According to PBE, ZrTa2IrCo8 (space group Cm) has an average distance from the Zr site to its 12 nearest neighbors of 2.637 Å.
According to HSE06@PBE, NaRb$_{3}$H$_{4}$ (space group Pmmm) (uniaxial strain ∥ [010]: -0.5%) has a theoretical direct gap E$_{g}$,dir of 3.340 eV.
According to rev-vdW-DF2, Ge$_{2}$Si$_{3}$C$_{3}$Sn$_{2}$ (space group R3m) has a formation enthalpy of 0.38 eV/atom.
According to PET-MAD-S 1.6 (machine-learned potential), Ag$_{2}$AlGaS$_{4}$ (space group I$\bar{4}$) (remark: without LO-TO splitting) has an ω$_{max}$(Γ) of 419 cm^-1.
According to vdW-DF-C09, Ta$_{3}$Ir$_{2}$Co$_{6}$Al (space group Cm) (external pressure of 12 GPa) has a density of states within about 0.4 eV of the Fermi energy of 1.062 states/eV per atom.
At the SevenNet-0 (machine-learned potential) level, Ba$_{3}$ZrTi$_{2}$O$_{9}$ (space group P4/mmm) (+3% equibiaxial strain in (100), other strain components zero) shows a strain-induced change in total energy of 26.82 meV/atom and an average in-plane stress (σ$_{xx}$ + σ$_{yy}$)/2 (tensile > 0) of 9.517 GPa.
At the TPSS level, CuNi$_{2}$Sn (space group Fm$\bar{3}$m) shows a density of states within about 0.2 eV of the Fermi energy of 0.556 states/eV per atom and a ⟨v$_{F}$⟩ of 6.138 10⁵ m/s.
At the LDA level, Pb$_{2}$TiRuO$_{6}$ (space group Fm$\bar{3}$m) shows an electronic DOS g(E$_{F}$) of 0.591 states/eV per atom and a maximum atom-resolved spin moment of 0.000 μB.